Vanadium (V, which isn't a vacancy) on Zr's site in monoclinic ZrO2 in P21/c (charge -2, spin 3/2, about C1 symmetry, nucleus: O with 2 Zr at 2.00 to 2.03 Å and 1 V at 2.09 Å, 2.09 Å from the atom with the most spin) was studied in r²SCAN on HSE06 geometries (remark: in a test radical the isotropic part was over 25% off the all-electron value), where its a$_{iso}$(¹⁷O) equals 0.17 MHz and its axial component of the ¹⁷O hyperfine tensor, (A∥ − A$_{iso}$)/2 equals 0.45 MHz.